First-principles data

FrSeO2F (P21/m), (010) surface plane, thickness t = 9.9 Å by BEEF-vdW → VBM depth below vacuum 6.6 eV
RaAgSF (P4/nmm), (100) surface plane, thickness t = 8.6 Å by DFT (r2SCAN) → VBM depth below vacuum 4.1 eV
InAlS2 (Ima2), (010) surface, 18.0 Å film by DFT (PBEsol) → VBM depth below vacuum 5.1 eV
iron indium selenide (I-42m), (101) surface plane, thickness t = 10.3 Å by hybrid DFT (HSE06) (remark: doubtful: this k-mesh is coarse for a metal) → VBM depth below vacuum 6.3 eV